crystal, space group, system, method, result
RbTlIn2I4, P2/m, -, r2SCAN meta-GGA, shear modulus (Hill average) 5.69 GPa; Young's modulus (Hill average) 15.10 GPa; Poisson's ratio (Hill average) 0.327; longitudinal speed of sound in a polycrystal 2.160 km/s; transverse speed of sound in a polycrystal 1.096 km/s; elastic Debye temperature 102.8 K
Ti2V2GeSi, P4mm, "neutral Ti vacancy (next to 1 Ge and 4 Si), 24-atom cell, from the pure elements", vdW-DF3-opt2, formation energy 3.93 eV
tetragonal intermetallic Sr3MgIn2(110) surface, "P4/mmm, tetragonal", 8.6 Å film, r2SCAN meta-GGA, surface energy 0.59 J/m2
rhombohedral intermetallic W4Cr9, "R-3m, rhombohedral", -, optB88-vdW, density of states within about 0.4 eV of the Fermi level 1.150 states/eV per atom